pristine W(110), surface W atom (bonded to 10 W, and to Cl of the adsorbate; level with the adsorbate-free surface's top heavy atom; one of 2 alike) beside the adsorbed product of the step TiCl4 → TiCl3* + Cl*, coverage 0.88 per nm²
functional: PBEsol ΔSCF on r²SCAN+rVV10 geometries
remark: its lab check passed, but had no case like this; the product may have lower forms
W 4f7/2 BE (vs. E$_F$, one-point calibration to experiment): 31.25 eV
W 4f7/2 core-level shift with respect to the substrate line: -0.14 eV